At the HSE06 hybrid DFT level, orthorhombic SnSr3Se4 (Cmc2_1) shows a calculated band gap of 1.2 eV.

At the r2SCAN meta-GGA level, Ta3W5C7 (P4/mmm) shows a bulk modulus K of 359 GPa.